Simulation summary

Calculations on CoCaS2O8 (space group No. 12) (ε = +1% along [100], all other strain components zero) with MACE-MPA-0 (machine-learned potential) yield an E_strained − E_unstrained of 0.382 meV per atom and a σ_uniaxial (tensile > 0) of 0.939 GPa.